First-principles data

La4Ir9B2 in P-3m1, (01-13) surface
functional: r2SCAN+rVV10
surface energy: 2.2 J/m²

AmTe in Fm-3m, (100) surface
functional: r2SCAN+rVV10
surface energy: 0.6 J/m²

monoclinic Hf$_3$N$_4$ (201) surface in C2/m, no. 12
functional: r²SCAN
surface energy: 1.2 J/m²

BiFeO3 in Pcca, (010) surface
functional: r2SCAN+U
surface energy: 0.7 J/m²

orthorhombic HfNiCu$_2$ (201) surface in Pmmn, no. 59, no spin
functional: r²SCAN
surface energy: 1.8 J/m²

GeSi4C5 in I-4, (211) surface
functional: r²SCAN
remark: may be polar
surface energy: 3.6 J/m²

IrPt3Si2 in I-42d, (102) surface
functional: r²SCAN
surface energy: 2.0 J/m²

Sb2TeSe3 in P1, (20-1) surface
functional: r2SCAN+rVV10
surface energy: 0.2 J/m²

CsLa2SbTe2 in P-3m1, (01-11) surface
functional: r2SCAN+rVV10
surface energy: 0.6 J/m²

monoclinic In$_2$Ga$_4$Si$_3$O$_{15}$ (001) surface in P2$_1$/m, no. 11
functional: r²SCAN
surface energy: 0.6 J/m²

orthorhombic SrCa$_2$SnTe$_4$ (111) surface in Pmm2, no. 25
functional: r²SCAN
surface energy: 0.3 J/m²

orthorhombic RbReO$_4$ (111) surface in Pnma, no. 62
functional: r2SCAN+rVV10
surface energy: 0.3 J/m²

triclinic Hf$_2$ZrTa$_2$FeOs$_6$Ir$_3$Al$_5$ (20$\bar{1}$) surface in P1, no. 1, no spin
functional: r²SCAN
remark: may be polar
surface energy: 2.8 J/m²

spinel CdAl2S4 in Fd-3m, (311) surface
functional: r2SCAN+rVV10
surface energy: 0.8 J/m²

orthorhombic Pd$_3$Pb$_3$Bi$_4$ (151) surface in Cmcm, no. 63
functional: r²SCAN
surface energy: 0.5 J/m²

tetragonal CeNiGe$_3$ (101) surface in I4mm, no. 107
functional: LDA
surface energy: 1.3 J/m²